Computed values

glassy InGaZnO4, Zn atom (bonded to 5 O; 3.93 Å from the defect) at interstitial H (charge +1; as a hydroxyl; nearest metals Zn at 2.5 Å, Ga at 2.5 Å, In at 2.6 Å, In at 3.4 Å and In at 3.4 Å) / HSE06 on r²SCAN geometries (remark: such values missed their lab check; a learned potential made the glass) / electric quadrupole interaction constant C_Q(⁶⁷Zn) 14.4 MHz